At the r²SCAN level, Bi at the Zn position in hexagonal ZnTe (No. 186) (1 in 18) shows a substitutional energy of 2.79 eV.
At the r²SCAN level, BaSrCa2Au4In4 (No. 12) shows a mass per unit volume of 8.056 g cm⁻³, an average nearest-neighbor distance of 2.988 Å, a unit-cell edge length a of 17.76 Å, a unit-cell parameter b of 4.846 Å, a unit-cell parameter c of 8.426 Å and a β angle of the conventional unit cell of 118.1 deg.
According to HSE06, MgZnSi2O6 (110) (No. 15) (12.9 Å film) has an average nearest-neighbor distance of 1.685 Å, a film thickness (nucleus to nucleus) of 12.59 Å and a minimum distance between any two atoms of 1.578 Å.
At the GGA-PBEsol level, In substituting for Si in Nb4AlSiC2 (P-6m2) (1 in 4) shows a N(E) within ~0.4 eV of EF of 0.402 states/eV per atom.
At the GGA-PBEsol level, Ta5Mo4 (100) (No. 139) (14.5 Å film) shows a N(E) within ~0.2 eV of EF of 0.834 states/eV per atom.
According to PET-OMat-S (machine-learned potential), NbRhCoGa (No. 216) (remark: without LO-TO splitting) has a highest-frequency Γ mode without LO–TO splitting of 185 cm⁻¹.
According to GGA-PBEsol, MnAsSe (001) (No. 14) (8.0 Å film) has a N(E) within ~0.2 eV of EF of 0.559 states/eV per atom, a spin polarisation near the Fermi level of -21.10 % and a maximum local spin moment of 2.451 μB.
At the GGA-PBEsol level, Al at the Ga position (site 2 of 5) in In3Ga5As7Sb (No. 1) (1 in 10) shows a theoretical electronic gap between occupied and empty levels of 0.000 eV.